compound	system	functional	remark	oxygen-17 quadrupolar coupling C_Q [MHz]
amorphous InGaZnO4 of low density (5.24 g/cm³)	O atom (bonded to 2 In and 1 Ga at 1.84 to 2.11 Å), defect-free, quenched sample 5	LAK on r2SCAN geometries	such values missed their lab check; a learned potential made the glass	4.56